Computed values

Formula, Symmetry, Method, Result, experimental value
α-mercurous molybdate, "C2/c, no. 15", r2SCAN+U, calculated density 8.10 g/cm^3; signed distance to the hull of all other phases (positive above) -27 meV/atom, -
cubic perovskite YPd3B, -, r2SCAN, calculated density 8.81 g/cm^3; cohesive energy 5.15 eV atom⁻¹; density of states at the Fermi energy 0.47 per eV per atom, -
WBO4, I41/amd, PBEsol, calculated density 8.15 g/cm^3; density of states at the Fermi energy 0.15 per eV per atom, -
KPt2Zn2, "P-3m1, no. 164", r2SCAN, calculated density 8.08 g/cm^3; signed distance to the hull of all other phases (positive above) 405 meV/atom; cohesive energy 3.13 eV atom⁻¹; density of states at the Fermi energy 0.34 per eV per atom, -
Ag2HgSnSe4, "I222, no. 23", r2SCAN+rVV10, calculated density 6.83 g/cm^3; signed distance to the hull of all other phases (positive above) 42 meV/atom; cohesive energy 2.91 eV atom⁻¹, "Ag2HgSnSe4 (orthorhombic, Pmn21): density = 6.523 g/cm³ (calculated from X-ray data)"
Sc2Ti3Te4, "C2/m, no. 12", PBEsol, calculated density 6.04 g/cm^3; density of states at the Fermi energy 0.81 per eV per atom, -
YbMgS2, "R-3m, no. 166", r2SCAN, calculated density 5.47 g/cm^3; cohesive energy 4.42 eV atom⁻¹; density of states at the Fermi energy 0.114 per eV per atom, -
ZnFe2ReO6, R3, r2SCAN, calculated density 7.26 g/cm^3; signed distance to the hull of all other phases (positive above) 82 meV/atom; cohesive energy 5.12 eV atom⁻¹, -
Ba3Yb2O5Te, "P4/mmm, no. 123", r2SCAN, calculated density 7.10 g/cm^3; signed distance to the hull of all other phases (positive above) 0 meV/atom; cohesive energy 5.42 eV atom⁻¹, -
SeIBr, "R3, no. 146", r2SCAN+D4, calculated density 4.18 g/cm^3; signed distance to the hull of all other phases (positive above) 102 meV/atom, -
AcPtBi, "R3m, no. 160", r2SCAN+rVV10, calculated density 11.62 g/cm^3; cohesive energy 5.23 eV atom⁻¹; density of states at the Fermi energy 0.019 per eV per atom, -
CuMn4Ti3O12, "P1, no. 1", r2SCAN, calculated density 4.94 g/cm^3; cohesive energy 5.73 eV atom⁻¹; density of states at the Fermi energy 0.191 per eV per atom, -